When the band of the Si-O stretch of OH bonded to Si (mixed with the bend of OH bonded to Si; motion of the slab's own bonds; the lower in wavenumber of 2 such; 2 modes per cell) at the reacting site after the step O-H* + MoOCl4 → O-MoOCl3* + HCl on α-cristobalite SiO2(101) surface with 4.9 single silanol groups per nm² (1.6 nm² supercell) is calculated with r2SCAN+rVV10 (remark: such values missed their lab check in r2SCAN+rVV10; the product may have lower forms; less sure, as it couples to atoms that were held), the harmonic vibrational frequency (intensity-weighted average) is 888 1/cm.